Cs3Au3Ga (C2/m) by r²SCAN => V_zz at the Ga nucleus 8.03 ×10²¹ V/m², asymmetry parameter of the electric field gradient at Ga 0.98, Ga NQCC (absolute value) 33.2 MHz, max. NQR freq. (Ga) 19.1 MHz
ZrTiGa (P4/nmm) by r²SCAN => V_zz at the Zr nucleus -3.37 ×10²¹ V/m², asymmetry parameter of the electric field gradient at Zr 0.00, Zr NQCC (absolute value) 14.3 MHz, max. NQR freq. (Zr) 4.30 MHz, V_zz at the Ti nucleus -2.78 ×10²¹ V/m², asymmetry parameter of the electric field gradient at Ti 0.00
SrFe4Sn6 (Fmm2) by r²SCAN => V_zz at the Sr nucleus 2.60 ×10²¹ V/m², asymmetry parameter of the electric field gradient at Sr 0.11, Sr NQCC (absolute value) 19.2 MHz, max. NQR freq. (Sr) 3.19 MHz
Ni3CuAl4 (P4/mmm) by r²SCAN => V_zz at the Cu nucleus -0.42 ×10²¹ V/m², asymmetry parameter of the electric field gradient at Cu 0.00, Cu NQCC (absolute value) 2.25 MHz, max. NQR freq. (Cu) 1.12 MHz
Li2AgScF6 (R3) by r²SCAN => V_zz at the Ag nucleus 5.16 ×10²¹ V/m², asymmetry parameter of the electric field gradient at Ag 0.00, V_zz at the Sc nucleus 1.33 ×10²¹ V/m², asymmetry parameter of the electric field gradient at Sc 0.00, Sc NQCC (absolute value) 7.05 MHz, max. NQR freq. (Sc) 1.51 MHz
Na2NiIO6 (C2/m) by r²SCAN => V_zz at the Na nucleus -0.90 ×10²¹ V/m², asymmetry parameter of the electric field gradient at Na 0.19, Na NQCC (absolute value) 2.27 MHz, max. NQR freq. (Na) 1.14 MHz, V_zz at the Ni nucleus 2.97 ×10²¹ V/m², asymmetry parameter of the electric field gradient at Ni 0.17
Nb3VS8 (R-3m) by r2SCAN+rVV10 => V_zz at the Nb nucleus -6.50 ×10²¹ V/m², asymmetry parameter of the electric field gradient at Nb 0.09, Nb NQCC (absolute value) 50.3 MHz, max. NQR freq. (Nb) 8.38 MHz, V_zz at the V nucleus -2.33 ×10²¹ V/m², asymmetry parameter of the electric field gradient at V 0.52
Cr2Te2BrCl (Pmm2) by r2SCAN+rVV10 => V_zz at the Br nucleus -20.1 ×10²¹ V/m², asymmetry parameter of the electric field gradient at Br 0.15, Br NQCC (absolute value) 150 MHz, max. NQR freq. (Br) 75.3 MHz, V_zz at the Cl nucleus -9.04 ×10²¹ V/m², asymmetry parameter of the electric field gradient at Cl 0.60
TiFe4Al8 (I4/mmm) by r²SCAN => V_zz at the Ti nucleus -0.02 ×10²¹ V/m², V_zz at the Fe nucleus -3.15 ×10²¹ V/m², asymmetry parameter of the electric field gradient at Fe 0.52
Ti3Nb2In2 (C2/m) by r²SCAN => V_zz at the Nb nucleus 3.61 ×10²¹ V/m², asymmetry parameter of the electric field gradient at Nb 0.06, Nb NQCC (absolute value) 27.9 MHz, max. NQR freq. (Nb) 4.65 MHz, V_zz at the In nucleus -5.15 ×10²¹ V/m², asymmetry parameter of the electric field gradient at In 0.06
K2Cu2PuSe4 (C2/m) by r2SCAN+rVV10 => V_zz at the K nucleus -0.79 ×10²¹ V/m², asymmetry parameter of the electric field gradient at K 0.14, K NQCC (absolute value) 1.15 MHz, max. NQR freq. (K) 0.578 MHz, V_zz at the Cu nucleus -0.90 ×10²¹ V/m², asymmetry parameter of the electric field gradient at Cu 0.84
CaYIn4 (Pmmm) by r²SCAN => V_zz at the Ca nucleus -0.60 ×10²¹ V/m², asymmetry parameter of the electric field gradient at Ca 0.47, Ca NQCC (absolute value) 0.590 MHz, max. NQR freq. (Ca) 0.124 MHz, V_zz at the Y nucleus -4.51 ×10²¹ V/m², asymmetry parameter of the electric field gradient at Y 0.06